Crystal & Symmetry & Case & Method & Remark & Result \\
\hline
2,4-pentanedione (enol tautomer) on bare Nb(110) & - & coverage 0.81 per nm², reacted: split into C5H7O2 (on Nb) and H (on Nb), 1 O-H bond opened & vdW-DF2 & the same calculation in r2SCAN+rVV10 missed its lab check; other products may be lower & reactive adsorption energy from the gas (negative if exothermic) -3.98 eV \\
reaction Al(CH₃)₂Cl* → Al(CH₃)₂* + Cl* on Al/Ir-terminated IrAl(110) precovered with 7.8 Cl per nm² & - & 1.02 nm² cell & harmonic transition-state theory on r2SCAN+rVV10//rev-vdW-DF2 & the same calculation in rev-vdW-DF2 missed its lab check on clean surfaces' barriers; the surface itself rearranges; the layer rearranges into a higher form than its reference, and a lower one may exist; an adsorbed state may be short-lived; it may split as it lands; no saddle was found on the path; may be too fast, as any rise to the separated fragments isn't counted; the reactant is unbound in this method, so this means little & log10 of the forward rate constant in s⁻¹ (200 °C) 5.7; log10 of the forward rate constant in s⁻¹ (300 °C) 7.3; log10 of the forward rate constant in s⁻¹ (400 °C) 8.4 \\
abstraction reaction Hf(CH₃O)₄ + O → Hf(CH₃O)₃(HCHO) + OH in the gas phase & - & - & ωB97M-V//ωB97X-D3(BJ) & this method missed its lab check on activation energies & activation enthalpy at 298 K (from separated reactants, triplet path) -15.1 kJ/mol \\
tetragonal strontium titanate & - & V_O-Hᵢ pair, charge +1, Cs but nearly C2v symmetry, local vibrational mode: the 3rd highest of 3, a bend or wag of H across its bonds to Ti and Ti & HSE06 at r2SCAN's lattice & the perfect host has unstable modes in r2SCAN; the H fills the vacancy; may lie within the host's longitudinal optical band & harmonic wavenumber (70-site cell, one k-point) 877 cm-1 \\
gallium nitride (GaN) & - & B_Ga-V_N pair, charge +1, C3v symmetry, local vibrational mode: the 3rd highest of 5, mostly of atoms other than the defect's B, 2-fold degenerate, in a phonon gap & DFT (r2SCAN) & its lab check passed, but had no case like this & harmonic wavenumber 486 cm-1 \\
wurtzite ZnO & P63mc & As on O's site, net spin 1 μB at charge +4 and 0 μB at charge +3 & HISS + one-dimensional multiphonon theory with HSE06 coupling & it has rearranged away from the named sites; one charge is never the lowest (negative U); the same atoms are lower as another defect; an unsure charge correction; the repulsion is overstated; such values missed their lab check badly, and real capture can be far faster & direct multiphonon capture cross-section at 300 K (hole capture at charge +3) 8.6e-23 cm² \\
amorphous In-Ga-Zn oxide (In:Ga:Zn = 4:1:1) & - & Zn atom (bonded to 4 O; 2.33 Å from the defect) at interstitial H (charge +1; as a hydroxyl; nearest metals Zn at 2.3 Å, Ga at 2.5 Å, In at 2.6 Å, In at 3.4 Å and In at 3.4 Å) & DFT (r2SCAN) & not checked against measurements; a learned potential made the glass; includes a lasting rearrangement of the glass; without the cell's charged background, about 0.2 eV higher per unit of positive charge; with the core hole its sign may differ & initial-state Zn 1s binding-energy shift (relative to its element's mean in the defect-free film) -0.04 eV; initial-state Zn 1s binding-energy shift (relative to the same atom without the defect) -0.17 eV \\
a-GaZnO (Ga:Zn = 1:1) & - & O atom (bonded to 1 Ga and 3 Zn; 2.91 Å from the defect) at an O vacancy (charge 0; the missing O was bonded to 1 Ga and 3 Zn; nearest metals Zn at 1.6 Å, Ga at 1.6 Å, Zn at 1.8 Å, Ga at 3.0 Å and Zn at 3.0 Å) & HSE06 on r2SCAN geometries & such values missed their lab check; a learned potential made the glass & quadrupole coupling C_Q of ¹⁷O 2.48 MHz \\